{"formula": "self-trapped holes (a peroxide at charge +2) in amorphous In-Ga-Zn oxide (In:Ga:Zn = 1:1:2)", "case": "on atoms within a few Å of an O site at the top of the valence band, originally bonded to Zn at 1.82 Å, Zn at 1.91 Å, In at 2.14 Å, Fermi level at the conduction band minimum, against the perfect film", "xc": "hybrid DFT (HSE06)", "remark": "a learned potential made the glass; not checked against measurements, and a related check on crystals missed; one site in one model", "formation energy (charge +2) [eV]": 3.60}
{"formula": "CCHCHCCHCC adsorbed on Ru(10-15)", "xc": "optB88-vdW//rev-vdW-DF2", "remark": "the same calculation in rev-vdW-DF2 missed its lab check", "formation energy (against CH4(g) and H2(g)) [eV]": 6.41}
{"formula": "fluorine incorporated in place of oxygen in an amorphous In-Zn-O network (In-to-Zn ratio of 5 to 1)", "case": "at an O site originally bonded to In at 2.04 Å, In at 2.06 Å, In at 2.08 Å, Fermi level at the conduction band minimum, against ½F2 and ½O2", "xc": "HISS", "remark": "a learned potential made the glass; not checked against measurements; one site in one model; a lower form of another sort isn't counted", "formation energy (charge +1) [eV]": -1.19}
{"formula": "CH3CH2CH2 adsorbed on Cu(111)", "xc": "RPBE//rev-vdW-DF2", "remark": "the same calculation in rev-vdW-DF2 missed its lab check", "formation energy (against CH4(g) and H2(g)) [eV]": 3.14}